[PET-OMAD-S (machine-learned potential)] HfCo2 [No. 227], at a pressure of 3 GPa (remark: without LO-TO splitting): highest-frequency Γ mode without LO–TO splitting = 335 cm⁻¹
[LDA] Ag2S [No. 63] (remark: without LO-TO splitting): highest-frequency Γ mode without LO–TO splitting = 298 cm⁻¹
[PBEsol] tetragonal NaNbO3 [P4/mbm] (remark: without LO-TO splitting): highest-frequency Γ mode without LO–TO splitting = 871 cm⁻¹
[PBE] rock salt ZrC [No. 225] (remark: without LO-TO splitting): highest-frequency Γ mode without LO–TO splitting = 418 cm⁻¹; vs experiment: zone-centre TO phonon 13 THz (zone-centre optical mode, TO and LO not distinguished)